MACE-MPA-0 (machine-learned potential) predicts that CaRhGa [P4/nmm] has a lowest zone-centre optic mode frequency (negative when imaginary) of 98.57 cm-1.